Calculated properties

Hg3 Sn3 Th2 (Pmmm), (0 0 1) surface plane; r²SCAN; surface energy γ: 0.86 J m⁻²
In1 Pd1 Sn2 (Cmce), (3 0 1) surface plane; r2SCAN+rVV10; surface energy γ: 0.86 J m⁻²
Ga2 Sc1 Zr2 (P4/mbm), (2 1 1) surface plane; r²SCAN; surface energy γ: 1.73 J m⁻²
nickel(II) metaphosphate (C2/c), (1 1 -1) surface plane; r2SCAN+U; surface energy γ: 0.82 J m⁻²
indium titanate (Pnma), (1 0 1) surface plane; r²SCAN; surface energy γ: 0.93 J m⁻²
Sb3 Te1 (Cmcm), (1 1 2) surface plane; r2SCAN+rVV10; surface energy γ: 0.34 J m⁻²
Ga4 O9 Sr3 (P-1), (0 0 1) surface plane; r²SCAN; surface energy γ: 0.94 J m⁻²
Cs3PdF5 (P4/mbm), (110) surface; r2SCAN+rVV10; surface energy γ: 0.37 J m⁻²
Ba3 Mg2 O14 Si4 Sr1 (Cm), (0 1 0) surface plane; r²SCAN; surface energy γ: 1.37 J m⁻²
FeGe (C2/m), (310) surface; r²SCAN; surface energy γ: 1.39 J m⁻²
B1 Ge2 V5 (I4/mcm), (1 1 2) surface plane; r²SCAN; surface energy γ: 2.24 J m⁻²
Ba5 Br4 Ge1 (I4/m), (2 3 1) surface plane; r²SCAN; surface energy γ: 0.36 J m⁻²
ThFe4Al8 (I4/mmm), (211) surface; r²SCAN; surface energy γ: 1.84 J m⁻²
Ag2 Mn1 O4 Zn1 (P2/c), (1 2 -1) surface plane; r2SCAN+U; surface energy γ: 0.88 J m⁻²
Co5 Y1 (P6/mmm), (11-21) surface plane; r²SCAN; surface energy γ: 2.03 J m⁻²
Ba2HfS4 (I4/mmm), (110) surface; r²SCAN; surface energy γ: 0.52 J m⁻²